DFT results

Rb2SiS3 (C2/m); AMSET (on r²SCAN's bands); electron mobility in the cell: 4.7 cm²/Vs; hole mobility (μh) of the cell's absorber: 0.6 cm²/Vs
Bi2Mg4O9 (P-3c1); G0W0 with the Bethe-Salpeter equation (from r²SCAN); computed optical gap E_opt from G_0W_0 plus the Bethe-Salpeter equation: 3.29 eV; lowest G₀W₀-BSE excitation energy at Q = 0: 3.32 eV; computed exciton binding energy Eb accounted for in the optical band gap: 0.29 eV
KNaLaNbO5 (P4/nmm); HSE06; computed direct band gap: 5.12 eV
AgMnF6 (P-1); r2SCAN; mean atomic volume: 12.7 Å3/atom
CuFeO3 (R-3); HSE06; magnetic moment: 0.60 μ_B/atom
Mg2O(SO4) (C2/m), (201) surface; r2SCAN; surface energy σ: 0.62 J m-2
LaIrO5 (P-1); r2SCAN; ΔEf: -1.65 eV per atom
Ho2Co2GeC (Immm); r2SCAN; D_calc: 8.89 g/cc; signed distance to the hull of all other phases (positive above): 50 meV/atom; total DOS at the Fermi energy: 0.26 per eV per atom
Ti2Cu3 (I4/mmm); PBEsol+DMFT at 600 K with a fixed double counting, paramagnetic; DMFT gap in the paramagnetic phase: 0.0 eV; correlation-induced mass enhancement calculated with DMFT: 1.36; linear specific-heat coefficient γ (DMFT, per f.u.): 19.3 mJ/(mol K²); largest single-axis instantaneous local moment from dynamical mean-field theory: 1.70 μ_B; largest long-lived local moment along one axis in paramagnetic DMFT: 0.39 μ_B
MgRhGe2 (Cmcm), (010) surface; r2SCAN; surface energy σ: 0.98 J m-2
KYMnWO6 (P21); r²SCAN+U; D_calc: 6.11 g/cc; signed distance to the hull of all other phases (positive above): 12 meV/atom
Ra3In2O5F2 (I4/mmm); AFQMC on the volume (with the RPA's size correction); bulk modulus from auxiliary-field quantum Monte Carlo: 84.4 GPa; AFQMC atomic volume: 17.30 Å3/atom; AFQMC volume correction: -1.1 %
ordered ZnGe0.5Si0.5P2 (I-4), (102) surface; r2SCAN; surface energy σ: 0.98 J m-2
NiVF6 (R-3); LDA+U, by the generalised Bloch theorem; generalized Bloch theorem (GBT) stabilization energy of a spin spiral with respect to the lowest-energy collinear configuration: 0.0 meV per magnetic atom
Na3PtO4 (P2/c); the RPA on the volume (on r²SCAN's orbitals); V0 (RPA): 11.72 Å3/atom
W2Mn3Si (P63/mmc), (21-30) surface; r2SCAN; surface energy σ: 2.64 J m-2
Ag4HgGe2S7 (Cc); r2SCAN; ΔEf: -0.30 eV per atom
CaNi4As3 (P4/mmm); r2SCAN; bulk elastic modulus: 112 GPa
Ti2NbC (C2/m); r2SCAN; bulk elastic modulus: 158 GPa
Ce2Ru2Sn (Cmmm); r2SCAN; shear modulus: 35 GPa; Young's modulus (Y): 95 GPa
ScZr3N4 (C2/m); r2SCAN; mean atomic volume: 11.9 Å3/atom
MgFePt6 (P4/mmm), (112) surface; r2SCAN; WF: 5.08 eV
PbPr2Si2Se8 (Cc); GW (G0W0@HSE06) (remark: 4f levels left out); computed band gap: 3.13 eV
Nd2(CN2)3 (R-3c); r2SCAN; ΔEf: -0.84 eV per atom
MnC6O2N6H8 (C2/m); r²SCAN+rVV10; mean atomic volume: 10.9 Å3/atom
IrB3 (P63/mmc); r2SCAN; D_calc: 10.93 g/cc; signed distance to the hull of all other phases (positive above): 110 meV/atom; cohesion energy: 6.45 eV per atom; total DOS at the Fermi energy: 0.41 per eV per atom
triclinic Na4P4O12·4H2O; r²SCAN+rVV10; bulk elastic modulus: 32 GPa
Co2VSi (Fm-3m); PBEsol+DMFT at 600 K with a fixed double counting, paramagnetic; DMFT gap in the paramagnetic phase: 0.0 eV; correlation-induced mass enhancement calculated with DMFT: 1.87; linear specific-heat coefficient γ (DMFT, per f.u.): 39.5 mJ/(mol K²); largest single-axis instantaneous local moment from dynamical mean-field theory: 1.84 μ_B; largest long-lived local moment along one axis in paramagnetic DMFT: 0.55 μ_B
Ca2CuIn3 (Cm), (11-2) surface; r2SCAN (remark: perhaps lowered by a distortion); surface energy σ: 0.75 J m-2
Mn3N (P6322), (20-21) surface; r2SCAN; surface energy σ: 1.63 J m-2
MgCu2-type LaAl2; r2SCAN; ΔEf: -0.55 eV per atom [experiment: formation enthalpy -150.7 kJ/mol]
NaScSnO4 (Pmc21); r2SCAN; shear modulus: 72 GPa; Young's modulus (Y): 182 GPa